AlCa3O (Pm-3m), Zn-for-Ca substitution (ZnCa), substituted fraction x = 1/24 | PBEsol | near-Fermi-level density of states (DOS, window half-width ≈ 0.4 eV): 0.531 states/eV per atom
Sn2InAg5Au4 (P3m1), neutral Sn antisite on the In site (SnIn), simulation box of 48 atoms | MS-PBEl | near-Fermi-level density of states (DOS, window half-width ≈ 0.4 eV): 0.303 states/eV per atom
BaMo2O6 (C2/m) | r2SCAN | enthalpy of formation: -2.51 eV/atom
PdPtTe2Se2 (Pc), (010) slab, 6.5 Å slab | r2SCAN | calculated VBM–CBM gap: 0.40 eV